DFT results

1. orthorhombic NiCrW [Imma, no. 74], biaxial ε$_∥$ = -1%, (010) plane: optPBE-vdW electronic DOS in a window of about ±0.2 eV centered on the Fermi energy 1.163 states/eV per atom, strain energy 3.209 meV per atom, mean in-plane normal stress in the tension-positive convention -4.013 GPa
2. hexagonal SnTe$_2$ [P6$_3$mc, no. 186], biaxial ε$_∥$ = -2%, (0001) plane: r²SCAN-L electronic DOS in a window of about ±0.2 eV centered on the Fermi energy 0.376 states/eV per atom
3. tetragonal In$_4$RhLa$_2$Ge$_2$ [I4/mmm, no. 139]: r²SCAN+rVV10 electronic DOS in a window of about ±0.2 eV centered on the Fermi energy 0.407 states/eV per atom
4. monoclinic Nb$_3$TaAs$_2$P$_2$ [C2, no. 5], biaxial ε$_∥$ = +3%, (001) plane: DFT (r2SCAN) electronic DOS in a window of about ±0.2 eV centered on the Fermi energy 0.163 states/eV per atom, strain energy 35.47 meV per atom, mean in-plane normal stress in the tension-positive convention 10.85 GPa
5. trigonal NiRh$_2$Ru$_7$ [P3m1, no. 156], biaxial ε$_∥$ = -1.5%, (0001) plane: optB86b-vdW electronic DOS in a window of about ±0.2 eV centered on the Fermi energy 0.985 states/eV per atom
6. trigonal Mo$_2$Zr$_4$C$_3$ [P3m1, no. 156], in the unit cell of Ta$_4$Mo$_2$C$_3$: SCAN electronic DOS in a window of about ±0.2 eV centered on the Fermi energy 0.914 states/eV per atom
7. Zr3TiAs4 [P3m1]: r²SCAN+SOC electronic DOS in a window of about ±0.2 eV centered on the Fermi energy 0.358 states/eV per atom
8. orthorhombic Al$_3$Cu$_3$Zr$_2$Sc [Amm2, no. 38]: MVS electronic DOS in a window of about ±0.2 eV centered on the Fermi energy 0.488 states/eV per atom